DFT results

| compound | symmetry | case | method | remark | result | measured |
|---|---|---|---|---|---|---|
| ReMoS4 | P-3m1 | pressurized to 1 GPa | rev-vdW-DF2 | - | density of states within about 0.4 eV of the Fermi level 0.553 states/eV per atom | - |
| HfSrBaS4 | Cmmm | +1% (001) biaxial strain | hybrid DFT (HSE06) | - | longest distance from S to its first shell of neighbours 2.582 Å; strain normal to the (001) plane -0.829 % | - |
| Al6N4PAs | P3m1 | - | hybrid DFT (HSE06) | doubtful: it includes the strain energy of another functional's geometry | formation energy -0.90 eV/atom | - |
| AmO2 (americium dioxide) | I4_1/amd | - | DFT (PBEsol) | - | density 9.186 g/cm³; mean distance to the nearest neighbour 2.189 Å; lattice constant a 4.250 Å; lattice constant c 11.01 Å; shortest distance from Am to another atom 2.189 Å | AmO2 (Fm-3m): density 11.68 g/cm³ |